First-principles data

Crystal & Symmetry & System & Functional & Remark & Result & experimental value \\
\hline
monoclinic HfTi$_2$VS$_8$ & P2/m & - & DFT-PBEsol & doubtful: the average over energy may be far from the value at the Fermi level itself, and can even change the other way & near-Fermi-level density of states (DOS, window half-width ≈ 0.4 eV) 0.340 states/eV per atom & - \\
CoSe2 & Pa-3 & on the lattice of CoTe2 & DFT-PBEsol & doubtful & near-Fermi-level density of states (DOS, window half-width ≈ 0.4 eV) 0.640 states/eV per atom & - \\
tetragonal Fe (iron) & I4/mmm & +1.6% uniaxial strain along [100] & DFT-r2SCAN & - & near-Fermi-level density of states (DOS, window half-width ≈ 0.4 eV) 1.144 states/eV per atom; maximum spin magnetic moment on a single atom 2.539 μ_B; E$_{strained}$ − E$_{unstrained}$ 3.199 meV atom⁻¹; uniaxial stress (tension positive) 6.144 GPa & unstrained Fe (γ (fcc)): ordered moment 0.7 μB (for Fe, precipitates in fcc copper, 1.5-4.6 K, neutron diffraction) \\
TaWMo2P4 & Pmm2 & - & DFT-PBEsol & - & near-Fermi-level density of states (DOS, window half-width ≈ 0.4 eV) 0.445 states/eV per atom & - \\